Computed values

PET-OMat-S (machine-learned potential) run on CdHg₃SeTe₃ (space group P4/mmm, no. 123) finished: elastic constant C44 = 15.16 GPa
PET-OMat-S+D3(BJ) (machine-learned potential) run on PbHgSe₂ (space group P3m1, no. 156) finished: elastic constant C44 = 4.74 GPa, ν_VRH = 0.383